Computed values

crystal, symmetry, system, theory, remark, K0 [GPa]
LaSi2Zn2, #123, -, PET-OMAD-S (machine-learned potential), -, 83
Ba3PSb2, #189, -, MACE-MPA-0 (machine-learned potential), -, 31
Al2NiS4, #12, -, MACE-MPA-0 (machine-learned potential), -, 76
TiAs4, Cmmm, -, rVV10, -, 69
MoNiPt3Si7, #25, -, PET-OMat-S (machine-learned potential), -, 152
FeLiNbSn, #216, -, DFT-PBEsol, -, 157
Pt4Ti3, #139, -, DFT-PBEsol, -, 196
In3Sb2Te, #194, -, PET-MAD-S 1.6 (machine-learned potential), -, 49
W2Zr, #194, at the lattice parameters of TiW2, SevenNet-0 (machine-learned potential), -, 283
Ge2Pd3Si2Zr, #6, -, DFT-PBEsol, -, 137
ReS8TiV2, #25, -, r2SCAN+D3(BJ), -, 56
BiFeO6Tl2, #146, -, MACE-MPA-0 (machine-learned potential), not the ground state, 112
CaFe2C2, I4/mmm, -, PET-OMat-S (machine-learned potential), -, 113
Co2Pd2Ni3, C2/m, -, EAM (force field), -, 160
Mn3NbPd12, #123, -, SevenNet-0 (machine-learned potential), -, 122
SSe4TeZn6, #21, -, Stillinger-Weber (force field), -, 71
Pt8Li, I4/mmm, on the lattice of Pt8Cu, DFT (r2SCAN), -, 234
CdMg3O4, #65, -, DFT (r2SCAN), -, 159
YPdSi, P63/mmc, -, PET-OMat-S (machine-learned potential), -, 90
Sc4Ag2MgAl, R-3m, -, PET-OMat-S (machine-learned potential), -, 68
Al8Cu3Ir, #221, -, DFT-PBEsol, -, 111
InO3Si, #162, at the lattice parameters of InGeO3, DFT (r2SCAN), -, 90
FePtPdNi, I-4m2, -, EAM (force field), -, 196
ErIrSi3, #107, -, PET-OMat-S (machine-learned potential), -, 130